Task: estimate the HSE06 result for the (112̄0) surface of RbBiF₆ (space group No. 148) (7.8 Å thick film) (remark: doubtful: it includes the strain energy of another functional's geometry).
Answer: E_surf 0.06 J/m2

Q: What does LDA give for the (100) surface of NpPd₂Si₂ (space group No. 139) (4.0 Å thick film) (remark: not the ground state)?
A: The E_surf is 1.88 J/m2.